La2Au3Al6 (P-62m) by r²SCAN => unscreened Drude plasma energy 3.55 eV, smallest eigenvalue of the unscreened plasma frequency tensor 2.80 eV, first (lowest) plasmon energy 13.43 eV, solar absorptance α$_s$ (opaque) 44 %, T$_{lum}$ (film thickness 10 nm) 23 %, width of the photon-energy range with hyperbolic dispersion 0.00 eV
AgSb$_2$TeS$_3$ (R$\bar{3}$m) by r²SCAN+rVV10 => unscreened Drude plasma energy 1.84 eV, smallest eigenvalue of the unscreened plasma frequency tensor 1.71 eV, first (lowest) plasmon energy 16.43 eV, solar absorptance α$_s$ (opaque) 62 %, T$_{lum}$ (film thickness 10 nm) 33 %, width of the photon-energy range with hyperbolic dispersion 0.00 eV